First-principles data

Li$_7$Sr$_4$CuSi$_4$O$_{16}$ (space group P-4, tetragonal) / r2SCAN / B$_0$: 99 GPa
GaIr$_2$O$_6$ (space group P321, trigonal) / r2SCAN / V/N: 10.2 Å³ per atom
KHf$_3$N$_4$ (space group R-3m, rhombohedral) / r2SCAN / theoretical density: 9.87 g/cm³ / signed distance to the hull of all other phases (positive above): 27 meV/atom / atomisation energy per atom: 6.55 eV per atom / D(E$_F$): 0.15 per eV per atom
CsTaW$_8$Se$_6$S$_{12}$ (space group P6$_3$/mmc, hexagonal) / HSE06 / calculated bandgap: 2.11 eV
YCu$_8$ (space group R-3m, rhombohedral) / r2SCAN / V/N: 13.4 Å³ per atom
NbZn$_2$Al (space group P4/mmm, tetragonal), (110) surface plane / r2SCAN / E$_{surf}$: 2.12 J m⁻²
Au$_{12}$As (space group R-3, rhombohedral) / r2SCAN / V/N: 17.7 Å³ per atom
Ce3CBi (space group Pm-3m) / r2SCAN+rVV10 / calculated bandgap: 0.00 eV
Cs$_2$AgVS$_4$ (space group Fddd, orthorhombic), (011) surface plane / r2SCAN / ionization potential: 4.38 eV
ZnSiN$_2$ (space group P-4m2, tetragonal), chlorine at an interstitial site (Cl$_{i}$) / r2SCAN, against HSE06's band edges / donor transition level below the conduction band minimum: 1.42 eV / acceptor ionisation energy (E$_A$ − E$_V$): 2.71 eV / distance of the deepest charge transition level from the closer band edge: 1.42 eV
BaNi$_3$O$_7$ (space group R-3, rhombohedral) / r2SCAN+U / net magnetic moment μ: 0.00 μB/atom
La$_6$Nd$_4$Ir$_{23}$ (space group C2/m, monoclinic), slab: large / RPBE (remark: +0.55 eV on another face) / difference in energy of adsorption (N minus O) at the GGA-RPBE level: -0.22 eV
Au$_2$TiAl (space group Fm-3m, cubic), (110) surface plane / learned potential, on a structure that it relaxed and DFT didn't / ML-potential ΔE$_{ads}$(CO) on the ML-relaxed, not DFT-relaxed, structure: -1.18 eV
HgSbF7 (space group Pnma) / r2SCAN+rVV10 / net magnetic moment μ: 0.00 μB/atom
PdTeS (space group P3m1) / r2SCAN+rVV10 / theoretical density: 7.23 g/cm³ / signed distance to the hull of all other phases (positive above): 54 meV/atom / atomisation energy per atom: 3.63 eV per atom / D(E$_F$): 0.38 per eV per atom
Nd$_4$Bi$_3$Te (space group I4/mmm, tetragonal) / r2SCAN+rVV10 / formation energy: -1.36 eV per atom
Zr5Sb4 (space group P63/mcm) / r2SCAN / theoretical density: 7.82 g/cm³ / signed distance to the hull of all other phases (positive above): 49 meV/atom / atomisation energy per atom: 5.07 eV per atom / D(E$_F$): 0.70 per eV per atom
ScCuSi (space group Pnma, orthorhombic) / r2SCAN / formation energy: -0.69 eV per atom
Hg$_3$S$_2$F$_2$ (space group I2$_1$3, cubic) / r2SCAN / net magnetic moment μ: 0.00 μB/atom
ThAgAsO (space group Cmme, orthorhombic) / r2SCAN / net magnetic moment μ: 0.00 μB/atom
NbMoTe$_4$ (space group Pmn2$_1$, orthorhombic) / r2SCAN+D4 / weighted surface energy γ̄ (Wulff shape): 0.39 J m⁻² / dominant facet family's share of the equilibrium crystal shape (ECS) area: 53 % / degree of flatness of the equilibrium particle shape: 2.9 / equilibrium crystal shape (ECS) elongation: 1.03 / Wadell sphericity of the Wulff polyhedron: 0.77 / E$_{form}$ (5 nm NP): -0.315 eV per atom
Cs$_2$HfTe$_3$ (space group Cmcm, orthorhombic) / r2SCAN+rVV10 / theoretical density: 5.23 g/cm³ / signed distance to the hull of all other phases (positive above): -17 meV/atom / atomisation energy per atom: 3.85 eV per atom
BeGeB2N4 (space group I-4) / r2SCAN / formation energy: -0.93 eV per atom
Sc$_2$HfTiIr$_4$ (space group Pm, monoclinic), (001) surface plane / PET-MAD, on structures that it relaxed and DFT didn't (remark: on the first side of (001), next to Ir and Sc) / dissociation barrier of adsorbed CO (MLIP, on MLIP-relaxed structures): 1.26 eV / E$_{TS}$ for CO dissociation (relaxed and evaluated with an ML potential): -0.67 eV
AcAg$_2$Cd$_8$Tl (space group I4$_1$/amd, tetragonal) / r2SCAN / theoretical density: 9.43 g/cm³ / signed distance to the hull of all other phases (positive above): 24 meV/atom / atomisation energy per atom: 1.85 eV per atom / D(E$_F$): 0.26 per eV per atom
NaTaTe$_2$ (space group P6$_3$/mmc, hexagonal), (10-13) surface plane / r2SCAN+rVV10 / E$_{surf}$: 0.53 J m⁻²
In2VO5 (space group Pna21) / r2SCAN+U / formation energy: -2.14 eV per atom
ZnIn2TiO6 (space group R3) / r2SCAN+rVV10 / V/N: 11.4 Å³ per atom
NiZn$_2$ (space group P-62m, hexagonal), (21-30) surface plane, spin-restricted / r2SCAN / E$_{surf}$: 1.42 J m⁻²
ZnBeSe$_2$ (space group I-42d, tetragonal) / r2SCAN+rVV10 / B$_0$: 74 GPa
BaCaMg4N4 (space group P-3m1) / r2SCAN / net magnetic moment μ: 0.00 μB/atom
MgNiScTaO$_6$ (space group R3, rhombohedral), (10-10) surface plane, against: GaAs / r2SCAN+U (remark: a learned potential puts a cut that couldn't be used 0.26 J/m² lower) / depth of the valence band maximum below the vacuum level in semilocal DFT: 6.78 eV / semilocal EA: 2.71 eV